First-principles data

Task: estimate the DFT (LDA) result for Ga substituting for Ge in ZrGe (space group Pnma) (1 in 16).
Answer: electronic DOS in a window of about ±0.4 eV centered on the Fermi energy 0.348 states/eV per atom